| Compound | Symmetry | Theory | Calculated bandgap energy [eV] |
|---|---|---|---|
| NaAgCaPbCl6 | R3 | DFT (r2SCAN) | 4.11 |